crystal	symmetry	case	method	quadrupole coupling eQVzz/h of ¹⁷O [MHz]	net spin on the atom (in its Voronoi cell) [electrons]
β-gallium oxide	No. 12	Au-on-Ga substitution, charge +1, spin 1/2, on the Ga site with 6 O at a mean 2.00 Å, about C1 symmetry, nucleus: O with 3 Ga at 1.87 to 2.05 Å and 1 Au at 2.25 Å, 2.25 Å from the atom with the most spin	r2SCAN on HSE06 geometries	-1.90	0.195
baddeleyite-type hafnium oxide	-	Si-on-Hf substitution adjacent to a Ta-on-Hf substitution, charge 0, spin 1/2, about C1 symmetry, nucleus: O with 1 Si at 1.67 Å and 2 Hf at 2.11 to 2.17 Å, 1.67 Å from the atom with the most spin	r2SCAN on HSE06 geometries	-2.84	0.053